DFT results

Formula  Space group  Case  Functional  Remark  Result
ZnGaInO4  P2/m  Al replacing Ga paired with Hf replacing In, Ga and Zn ordered in rows, charge +1, on the In site with 6 O at 2.17 to 2.23 Å  r²SCAN  -  atoms-in-molecules (AIM) charge of one oxygen atom 3.4 Å from the defect's center -1.38 e; atoms-in-molecules (AIM) charge of one oxygen atom 3.9 Å from the defect's center -1.32 e; atoms-in-molecules (AIM) charge of one gallium atom 4.1 Å from the defect's center 1.89 e; average Bader charge of 2 O atoms 4.3 Å from the defect center -1.30 e; average Bader charge of 2 Zn atoms 4.6 Å from the defect center 1.33 e; atoms-in-molecules (AIM) charge of one oxygen atom 5.9 Å from the defect's center -1.31 e
polar orthorhombic (Pca21) ZrO2 with Gd on 6.25% of the cation sites and compensating vacancies on 1.56% of the O sites  -  clamped to the polar phase's (001) plane at +3% biaxial strain, in its own lowest orientation, one quasi-random Zr30Gd2O63 cell  GGA-PBEsol  not checked against measurements  smallest pseudocubic lattice constant 4.980 Å; length of the middle pseudocubic axis 5.229 Å; longest edge of the pseudocubic cell 5.420 Å
baddeleyite-type HfO2  -  Ir replacing Hf, net spin 1 μB at charge -4 and 0 μB at charge -5, in a metastable form at charge -5  DD-r2SCAN + one-dimensional multiphonon theory with HSE06 coupling  one charge is never the lowest (negative U); an unsure charge correction; the repulsion is overstated; depends on where the coupling is taken; such values missed their lab check badly, and real capture can be far faster  electron capture cross section by direct multiphonon emission at room temperature for the defect in charge state -4 3.7e-23 cm²
vacant O site near the junction of Si4O5N2 with the (001) surface of Si  -  1.9 Å into the amorphous Si4O5N2 from interface 1, total charge +1, reaction: Si-H-Si → Si-Si + H on a nearby anion  r2SCAN + harmonic transition-state theory  one path at one site in one model; only H's modes are counted; no tunnelling; not checked against measurements  H/D KIE for the forward step at 125 °C 1.8; H/D KIE for the forward step at 400 °C 1.5; reverse H/D kinetic isotope effect at 125 °C 4.0; reverse H/D kinetic isotope effect at 400 °C 2.4
scission of SiClF3* into SiF3* and Cl* on the (011) face of IrSi terminated by Si (axes b < a < c)  -  -  optB88-vdW//rev-vdW-DF2  the same calculation in rev-vdW-DF2 missed its lab check  reaction barrier measured from the adsorbed reactant 0.64 eV; apparent activation energy relative to the gas-phase reactant 0.25 eV
amorphous SiO2 with 4.1 OH per nm²  -  HfCl4 adsorbed on a full inhibitor layer of HCOOH (bound by HCOOH + OH* → CHO2* + H2O; 4.1 per nm²), less one molecule per cell,, 1.45 nm² cell  r2SCAN+rVV10  not checked against measurements; one patch of a glass that a learned potential made; the slab has a lower form  molecular adsorption energy (negative if bound) -1.19 eV
bare RuAl (110) substrate  -  surface Al atom (bonded to 6 Ru and 3 Al, and to S of the adsorbate; level with the adsorbate-free surface's top heavy atom) beside reacted COS (split into CO (on Ru) and S (on Al and Ru)), coverage 1.00 per nm²  RPBE ΔSCF on r2SCAN+rVV10 geometries  its lab check passed, but had no case like this; its calibration, in a metal, may not carry over; other products may be lower  Al 2p3/2 core-electron binding energy (CEBE) from EF on a scale anchored to one measured line 72.38 eV
gas-phase dissociation Sn(iPr)(NMe2)⁻ → Sn(iPr)⁻ + NMe2  -  -  ωB97M-V//ωB97X-D3(BJ)  not checked against measurements  energy change on dissociation at 0 K 2.30 eV
Cu(111) (clean surface)  -  RuO4 adsorbed on a full inhibitor layer of aniline (bound by aniline → C6H6N* + ½ H2; 5.4 per nm²), 1.48 nm² cell  transition-state theory on optB88-vdW//r2SCAN+rVV10  not checked against measurements; with estimated vibrations  Arrhenius activation energy for molecular desorption (250 °C) 0.54 eV; common logarithm of k_des in s⁻¹ for the molecularly adsorbed species leaving intact at 150 °C 8.9; common logarithm of k_des in s⁻¹ for the molecularly adsorbed species leaving intact at 250 °C 10.2; common logarithm of k_des in s⁻¹ for the molecularly adsorbed species leaving intact at 350 °C 11.0
Ni located at the Σ7 (321)[-111] symmetrical tilt grain boundary in body-centred cubic W  -  one solute atom per 0.94 nm²  GGA-PBEsol  the same calculation in r2SCAN missed its lab check  solute binding energy at the most stable site relative to a substitutional site in bulk W, negative if bound -1.36 eV
O vacancy with 2 added H atoms near the amorphous HfO2/amorphous In2O3 interface  -  0.0 Å into the amorphous HfO2 from interface 1  HISS  one site in one model; a lower structure may be missing; not checked against measurements  total detachment energy of 2 H to free atoms at unchanged charge state +2 5.53 eV; binding energy of 2 H relative to free atoms (positive = bound), with the Fermi level at the conduction band minimum of amorphous In2O3 5.53 eV
amorphous Al2O3/amorphous InGaZnO4 heterostructure  -  In atom (bonded to 6 O at 2.08 to 2.42 Å; 3.3 Å from the defect's centre; 4.4 Å into the amorphous InGaZnO4 from the interface) at a Ga vacancy with added 2 H (charge -1; 2.0 Å into the amorphous InGaZnO4 from the interface) in a stack  HSE  one small model of the interface; includes a wider rearrangement of the stack; a lower structure may be missing  In IAO charge (ground state) 1.18 e
Al(C2H5)2/θ-CuAl2(001) (Al-terminated)  -  -  rev-vdW-DF2  -  shortest Al–Cu bond length between adsorbate and surface 2.51 Å; shortest adsorbate-surface Al-Al bond length 2.64 Å; shortest C–Al bond length between adsorbate and surface 2.29 Å; maximum Al-C bond length within the adsorbate 2.15 Å; intra-adsorbate C–C bond length 1.53 Å
amorphous indium gallium zinc oxide with an atomic ratio of In:Ga:Zn = 1:1:2  -  Ga atom (bonded to 4 O at 1.81 to 1.87 Å), defect-free, quenched sample 4  LAK on r2SCAN geometries  such values missed their lab check; a learned potential made the glass  nuclear quadrupole coupling constant C_Q of ⁷¹Ga -9.6 MHz
CH3CH2CHC* ⟶ CH3CHCHC* + H* at the Al-terminated (110) facet of γ-phase TiAl  -  -  r2SCAN+rVV10//rev-vdW-DF2  the same calculation in rev-vdW-DF2 missed its lab check; the slab's lower magnetic state isn't used  reaction barrier measured from the adsorbed reactant 1.11 eV
amorphous Si3N4 with 4.3 NH2 and 4.3 NH per 100 Å² of surface  -  reaction [C5H7O2]* + Ru(chd)(CO)3 → [C5H7O2]Ru(chd)(CO)2* + CO (Ru(chd)(CO)3 = tricarbonyl(1,3-cyclohexadiene)ruthenium) at a full inhibitor layer of acetylacetone (enol) (bound by Hacac + NH2* → C5H7O2* + NH3; 3.4 per nm²), 1.16 nm² cell, gas at 10 Pa  transition-state theory on ωB97M-V//r2SCAN+rVV10  not checked against measurements; its edge-sharing tetrahedra may be unusually reactive; no saddle was found; one patch of a glass that a learned potential made; the products lie above the transition state; the slab has a lower form; with estimated vibrations  log10 of the site-normalised net rate (s⁻¹) at 150 °C, parallel reactions not considered -7.1; log10 of the site-normalised net rate (s⁻¹) at 250 °C, parallel reactions not considered -5.8; log10 of the site-normalised net rate (s⁻¹) at 350 °C, parallel reactions not considered -4.9
CH* + O* → OH* + C* on the Mo(321) surface  -  -  harmonic transition-state theory on RPBE//rev-vdW-DF2  -  log10 k_fwd (s⁻¹ per site, unit coverages) at 200 °C 1.0; log10 k_fwd (s⁻¹ per site, unit coverages) at 300 °C 3.1; log10 k_fwd (s⁻¹ per site, unit coverages) at 400 °C 4.6; log10(k_rev/s⁻¹) at 300 °C, per site at unit coverages 7.3
the aqueous oxidation of the Ge-H bond of Ge(OH)3-H by H2O2  -  3 further explicit waters, etchant at 1 mol/L, multistep oxidation  ωB97M-V/SMD//B3LYP-D4  this method missed its lab check  free energy of the pre-reaction complex with respect to the isolated reactants at 25 °C 22.2 kJ/mol; G(TS1) − ΣG(isolated reactants) at 25 °C (Ge–O bond formation and 2 H transfers) 78.7 kJ/mol; relative Gibbs energy of the intermediate adduct (25 °C, separated reactants taken as zero) 75.7 kJ/mol; Gibbs free energy of the product complex relative to the separated reactants at 25 °C -356.6 kJ/mol
gaseous Mg(CF3)2  -  name: bis(trifluoromethyl)magnesium  PBE0-D3(BJ)//ωB97X-D3(BJ)  not checked against measurements  vertical IP 10.21 eV; adiabatic ionisation potential (AIP) for forming the rearranged cation 9.24 eV; vertical electron affinity (VEA) 0.46 eV; electron affinity (adiabatic) 1.43 eV; vertical detachment energy of the anion 2.18 eV
gas-phase reaction Ru(OAc)3 → Ru(OAc)2 + OAc  -  -  PBE0-D3(BJ)  not checked against measurements  enthalpy of bond dissociation at 298 K 308.4 kJ/mol; entropy change of the reaction at 298 K and 1 bar 199 J/(mol K)
transition state of the gas-phase protolysis CoCp2 + N2H4 → Co(NH2NH)Cp + CpH  -  doublet path  ωB97X-D3(BJ)  -  distance between the H and C atoms of the bond being made 1.21 Å; Mayer's bond order for the nascent hydrogen-carbon bond 0.68
gas-phase reaction Al(CH3CH(CH3)O)(N(CH3)2)2 → Al(CH3CH(CH2)O)(N(CH3)2) + HN(CH3)2  -  -  ωB97M-V//PBE0-D3(BJ) in PySCF  not checked against measurements  ΔHr(T = 298 K) 171.9 kJ/mol
tetragonal (P42/nmc) ZrO2 with Yb on 6.25% of the cation sites and compensating vacancies on 1.56% of the O sites  -  stress-free, one quasi-random Zr30Yb2O63 cell  r²SCAN  the same calculation in r2SCAN+rVV10 missed its lab check  energy relative to the polar orthorhombic Pca2_1 phase 5.9 meV per formula unit
cleavage of the Si–Si bond in the Si cluster model Si(SiH3)2F-SiH3 by aqueous HF2⁻  -  3 further explicit waters, etchant at 1 mol/L, associative path  PBE0-D3(BJ)/SMD//B3LYP-D4  this method missed its lab check  free energy of the pre-reaction complex with respect to the isolated reactants at 25 °C 24.9 kJ/mol; relative Gibbs energy of the intermediate adduct (25 °C, separated reactants taken as zero) 23.6 kJ/mol; Gibbs energy of the second transition state relative to the separated reactants (Si-F forms, Si-Si breaks and 2 H transfers, 25 °C) 87.0 kJ/mol; Gibbs free energy of the product complex relative to the separated reactants at 25 °C -70.0 kJ/mol
freestanding (011)-oriented monoclinic ZrO2 (P21/c) thin film with a thickness of 8 cation layers  -  in-plane lattice relaxed, with areas as cut, bare  HSE06 on r2SCAN+rVV10 geometries  this method missed its lab check; the k-mesh can miss a band edge  IP (bulk VBM, average of both sides) 7.11 eV
gas-phase reaction GeMe3Et → GeMe2Et + Me  -  -  a collision-limit estimate on r2SCAN-D4//PBE0-D3(BJ)  not checked against measurements  log10 k∞ (s⁻¹), upper bound, 200 °C -15.5; log10 k∞ (s⁻¹), upper bound, 300 °C -9.5; log10 k∞ (s⁻¹), upper bound, 400 °C -5.4
alpha-GeTe  R3m  Zn replacing Ge, with the pure elements as reservoirs  HSE  not checked against measurements  E_form (EF at midgap) -0.50 eV; stable charge state q at midgap EF 0.00 e; defect formation energy at the valence band maximum (q = 0) -0.50 eV
reaction Ru(cymene)(tmm)(g) + 19 O2(g) → Ru(s) + 14 CO2(g) + 10 H2O(g)  -  cymene: p-cymene, tmm: trimethylenemethane  r2SCAN+rVV10//rev-vdW-DF2  this method missed its lab check, putting depositions too far uphill  reaction energy without zero-point or thermal corrections -77.92 eV; ΔrG at 200 °C, pi = 1 bar for every gas -79.87 eV; ΔrG at 300 °C, pi = 1 bar for every gas -80.36 eV; ΔrG at 400 °C, pi = 1 bar for every gas -80.87 eV
aqueous conversion of [SiF4(H2O)2] (octahedral, singlet) to [SiF4] (tetrahedral, singlet)  -  balanced by liquid water  ωB97M-V/SMD//B3LYP-D4 with no outer waters  not checked against measurements  standard Gibbs energy change (ΔG°, 25 °C) 11.1 kJ/mol
a-TiO2 slab with 4.1 surface OH per nm²  -  tetrakis(dimethylamido)hafnium adsorbed on a full inhibitor layer of 3-hexyne (bound by hexyne + H* → C6H11*; 2.7 per nm²), less one molecule per cell,, 1.46 nm² cell  transition-state theory on rev-vdW-DF2//r2SCAN+rVV10  not checked against measurements; it binds more strongly between the inhibitors; one patch of a glass that a learned potential made; rates may be too high at low temperature; with estimated vibrations  common logarithm of k_des in s⁻¹ for the molecularly adsorbed species leaving intact at 150 °C 12.1
AlN(10-10) with NH2 and H coadsorbed one per site on all first-layer Al and N atoms respectively  -  band of the antisymmetric Si-C stretch of CH3 bonded to Si (mixed with the rock of CH3 bonded to Si; one mode per cell) at the reacting site after the step N-H* + SiMe3(NMe2) → N-SiMe3* + HNMe2, 0.9 nm² cell  GGA-PBEsol  not checked against measurements; the product may have lower forms; rough, from few k-points  in-plane infrared intensity Ix + Iy per cell 0.3 km/mol
wurtzite AlN with substitutional Mg (2.08% of cations) and substitutional O (2.08% of anions)  -  stress-free, one quasi-random Al47MgN47O cell  r2SCAN+rVV10  -  ECN of Al 4.0; average bond length of Al 1.888 Å; ECN of Mg 4.0; average bond length of Mg 2.020 Å; ECN of N 4.0; average bond length of N 1.889 Å